Calculated properties

ωB97M(2)//PBE0-D3(BJ) run on gas-phase reaction TaFCl4 → TaCl4 + F finished: bond dissociation enthalpy at 298 K = 515.9 kJ mol⁻¹
CCSD(T)//PBE0-D3(BJ) run on the gas-phase reaction TeMe(iBu) → TeMe + iBu (remark: spin-orbit coupling is treated only roughly) finished: bond dissociation enthalpy at 298 K = 220.2 kJ mol⁻¹
ωB97M-V//PBE0-D3(BJ) run on gas-phase reaction AlCl2(OH) → AlCl(OH) + Cl (remark: not checked against measurements) finished: bond dissociation enthalpy at 298 K = 495.7 kJ mol⁻¹, ΔG_rxn at 298 K and 1 bar = 456 kJ mol⁻¹, ΔG_rxn at 500 K and 1 bar = 429 kJ mol⁻¹, ΔG_rxn at 700 K and 1 bar = 402 kJ mol⁻¹
ωB97M-V//PBE0-D3(BJ) run on the gas-phase reaction InCl2(OH) → InCl(OH) + Cl (remark: not checked against measurements) finished: bond dissociation enthalpy at 298 K = 366.0 kJ mol⁻¹, ΔG_rxn at 298 K and 1 bar = 327 kJ mol⁻¹, ΔG_rxn at 500 K and 1 bar = 299 kJ mol⁻¹, ΔG_rxn at 700 K and 1 bar = 272 kJ mol⁻¹
PBE0-D3(BJ) run on gas-phase reaction HfF4 → HfF3 + F (remark: not checked against measurements) finished: bond dissociation enthalpy at 298 K = 648.9 kJ mol⁻¹, entropy of reaction, ΔS_rxn (T = 298 K, P = 1 bar) = 149 J/(mol K)
r²SCAN-D4//PBE0-D3(BJ) run on gas-phase reaction Ir(MeCp)(C4H6) → Ir(MeCp) + butadiene, C4H6: butadiene (remark: not checked against measurements) finished: bond dissociation enthalpy at 298 K = 448.9 kJ mol⁻¹
CCSD(T)//PBE0-D3(BJ) run on gas-phase reaction ZnHBr → ZnBr + H finished: bond dissociation enthalpy at 298 K = 337.8 kJ mol⁻¹
r²SCAN-D4//PBE0-D3(BJ) run on gas-phase reaction ZrF(OMe)3 → Zr(OMe)3 + F (remark: not checked against measurements) finished: bond dissociation enthalpy at 298 K = 641.6 kJ mol⁻¹
r²SCAN-D4//PBE0-D3(BJ) run on gas-phase reaction Ag(iPr-fmd) → Ag + iPr-fmd, iPr-fmd: N,N'-diisopropylformamidinato (remark: not checked against measurements) finished: bond dissociation enthalpy at 298 K = 189.2 kJ mol⁻¹
r²SCAN-D4//PBE0-D3(BJ) run on gas-phase reaction Zn(nacnac)2 → Zn(nacnac) + nacnac, nacnac: N,N'-dimethyl-2,4-pentanediiminato (remark: not checked against measurements) finished: bond dissociation enthalpy at 298 K = 388.5 kJ mol⁻¹
ωB97M(2)//PBE0-D3(BJ) run on gas-phase reaction Hf(tBu)Cl3 → HfCl3 + tBu (remark: not checked against measurements) finished: bond dissociation enthalpy at 298 K = 287.8 kJ mol⁻¹
CCSD(T)//PBE0-D3(BJ) run on the gas-phase reaction AsH2 → AsH + H finished: bond dissociation enthalpy at 298 K = 287.8 kJ mol⁻¹
PBE0-D3(BJ) run on gas-phase reaction LaCp2(OtBu) → LaCp2 + OtBu (remark: not checked against measurements) finished: bond dissociation enthalpy at 298 K = 457.4 kJ mol⁻¹, entropy of reaction, ΔS_rxn (T = 298 K, P = 1 bar) = 144 J/(mol K)
ωB97M(2)//PBE0-D3(BJ) run on gas-phase reaction Si(NMe2)3(NEtMe) → Si(NMe2)3 + NEtMe (remark: not checked against measurements) finished: bond dissociation enthalpy at 298 K = 420.5 kJ mol⁻¹
ωB97M(2)//PBE0-D3(BJ) run on gas-phase reaction SeHCl → SeH + Cl finished: bond dissociation enthalpy at 298 K = 247.1 kJ mol⁻¹
r²SCAN-D4//PBE0-D3(BJ) run on gas-phase reaction ZnCl2(OMe2) → ZnCl2 + Me2O (remark: not checked against measurements) finished: bond dissociation enthalpy at 298 K = 68.6 kJ mol⁻¹